Ti (titanium) [P6/mmm, hexagonal], (0001) biaxial strain, ε = -1%
functional: GFN1-xTB (tight binding)
strain-induced change in total energy: 2.304 meV/atom
mean in-plane stress (negative in compression): -3.285 GPa

kotulskite (palladium monotelluride) [P63/mmc, hexagonal], -3.6% [0001] uniaxial strain
functional: PBEsol
average strain perpendicular to the loading direction: 1.190 %